the reactant-side complex along the gas-phase reaction path from MoOF4 + SiH3NHSiH3 to MoO(N(SiH3)2)F3 + HF (singlet; second reactant: a molecular model of an imide bridge; surface modeled: silicon nitride) was studied in PBE0-D3(BJ)//ωB97X-D3(BJ) (remark: not checked against measurements), where its enthalpy minus the summed enthalpies of the isolated reactants, all at 298 K equals -57.8 kJ mol⁻¹.